DFT results

Ru(0001)-p(2×2)-O (θ = 1/4, hcp sites), C atom (bonded to H and 2 C, and to Ru of the surface) of intact adsorbed MgCp2, 0.99 nm⁻² coverage / r²SCAN+rVV10 (remark: partly dissociated, with a bond stretched by over 18%) / d_C-H 1.10 Å / internuclear distance of the carbon-carbon bond 1.45 Å / C–Ru bond length to the surface 2.31 Å / height h above the top non-H atom of the adsorbate-free slab 1.1 Å
amorphous HfO$_2$ bearing 6.7 OH groups per square nanometer, C atom (bonded to 2 H, C and Al; one of 3 alike) of intact adsorbed AlEt3, 0.84 nm⁻² coverage / r²SCAN+rVV10 (remark: one small patch, and a learned potential made the glass) / d_C-H 1.10 Å / internuclear distance of the carbon-carbon bond 1.54 Å / d_C-Al 2.00 Å / height h above the top non-H atom of the adsorbate-free slab 1.2 Å
amorphous Al$_2$O$_3$ bearing 7.2 OH groups per square nanometer, C atom (in C3H9Si; bonded to 3 H and Si; one of 3 alike) of reacted SiMe3Cl (split into C3H9Si (on O) and Cl (with no bond to the surface)), 0.90 nm⁻² coverage / r²SCAN+rVV10 (remark: one small patch, and a learned potential made the glass; the surface is metastable, as it has a lower form; other products may be lower) / d_C-H 1.09 Å / d_C-Si 1.87 Å / height h above the top non-H atom of the adsorbate-free slab 1.9 Å
α-cristobalite SiO$_2$(101) with 4.9 Q³ silanols/nm², C atom (in a molecule with no bond to the surface; bonded to 2 H and 2 C; one of 2 alike) of intact adsorbed BuOH, 0.61 nm⁻² coverage / r²SCAN+rVV10 / d_C-H 1.09 Å / shortest C–C bond length 1.52 Å / maximum C–C bond length 1.53 Å / height h above the top non-H atom of the adsorbate-free slab 1.6 Å